[ωB97X-D3(BJ)] gaseous ZrCl4(py)⁻, doublet, anion of: tetrachloro(pyridine)zirconium: Hirshfeld spin population on the pyridine ligand = 0.83